r²SCAN+rVV10 gives a surface N atom (bonded to 4 Al; 0.1 Å below the adsorbate-free surface's top heavy atom) beside intact adsorbed Mo(CO)6 on clean AlN(10-10) (adsorption density 1.08 nm⁻²) (remark: a bond of the surface opens) a smallest bond length d(N–Al) of 1.87 Å and a longest N-Al bond distance of 1.99 Å.